DFT results

| Crystal | Symmetry | Method | Formation energy [eV per atom] |
|---|---|---|---|
| ordered Sn₀.₅Si₀.₃Ge₀.₂ | Cm | DFT-PBEsol | 0.11 |
| LaPdZn | Pnma | DFT (r2SCAN) | -0.73 |